Compound & Case & Theory & Remark & Mean d_S-Ru at the adsorbate-surface interface [Å] & Mean Bader charge summed over the atoms of a molecule's largest adsorbed fragment [e] & Dipole moment change per cell with respect to the uninhibited surface (positive end outward = positive) [e Å] \\
\hline
bare Ru(0001) surface & inhibitor layer of diethyl sulfide (bound by Et2S → C2H5S* + C2H5*), 1.57 nm² periodic slab, molecular surface concentration 0.6 nm⁻² & r2SCAN+rVV10 & this form may be reached only by further steps & 2.29 & -0.26 & 0.77 \\